DFT results

## Mo(110)-(2×1) with 0.5 ML of O in threefold hollow sites, Ta atom (in C8H24N4Ta; bonded to 4 N, and to 2 O of the surface) of reacted Ta(NMe2)5 (split into C8H24N4Ta (on Mo and O) and C2H6N (on Mo)), coverage 0.89 per nm²
r²SCAN+rVV10 results
remark: other products may be lower
shortest bond length Ta-N: 2.01 Å
longest bond length Ta-N: 2.24 Å
shortest bond length Ta-O (to the surface): 2.18 Å
longest bond length Ta-O (to the surface): 2.19 Å
height above the adsorbate-free surface's top heavy atom: 2.1 Å

## distorted, bare (100) slab of cubic TaN, surface Ta atom (bonded to 5 N, and to F of the adsorbate; 0.7 Å below the adsorbate-free surface's top heavy atom; one of 3 alike) beside reacted MoF6 (split into F5Mo (on N and Ta) and F (on Ta)), coverage 0.65 per nm²
r²SCAN+rVV10 results
remark: the thin slab distorts; the surface is metastable, as it has a lower form; other products may be lower
shortest bond length Ta-N: 2.21 Å
longest bond length Ta-N: 2.29 Å
bond length Ta-F (to the adsorbate): 1.97 Å

## clean RuAl(110) surface, Ta atom (in C8H24N4Ta; bonded to 4 N, and to 2 Ru and 2 Al of the surface) of reacted Ta(NMe2)5 (split into C8H24N4Ta (on Al and Ru), C2H5N (on Al and Ru) and H (on Ru)), coverage 1.00 per nm²
r²SCAN+rVV10 results
remark: other products may be lower
shortest bond length Ta-N: 2.01 Å
longest bond length Ta-N: 2.22 Å
shortest bond length Ta-Ru (to the surface): 2.64 Å
longest bond length Ta-Ru (to the surface): 2.69 Å
shortest bond length Ta-Al (to the surface): 3.09 Å
longest bond length Ta-Al (to the surface): 3.30 Å

## Ru(0001)-(1×1)-H with H in all fcc hollows, Ta atom (in C10H31N5Ta, which has no bond to the surface; bonded to 5 N) of reacted Ta(NMe2)5 (turned into C10H31N5Ta (with H from the slab, with no bond to the surface)), coverage 0.99 per nm²
r²SCAN+rVV10 results
remark: other products may be lower
shortest bond length Ta-N: 1.95 Å
longest bond length Ta-N: 2.40 Å
height above the adsorbate-free surface's top heavy atom: 5.1 Å